compound & space group & functional & remark & reciprocal of the direction-averaged inverse hole effective mass [m0] \\
\hline
Hf2Zr2S7Se & Cm & GGA-PBEsol & doubtful: the gap is so narrow that the bands may be inverted & 0.342 \\